First-principles data

[PBEsol] wurtzite-stannite Cu2CdSiS4: median optical excitation energy = 5.111 eV
[HLE16] monoclinic InAl2As3 [Cm], Imm2 order: median optical excitation energy = 4.588 eV